First-principles data

At the r2SCAN+D3(BJ) level, InGaBAlP4 [Pm] (remark: doubtful: it includes the strain energy of another functional's geometry) shows an enthalpy of mixing ΔH_mix from the Pm end members InGa2AlP4 and InB2AlP4 of 17.98 meV per atom.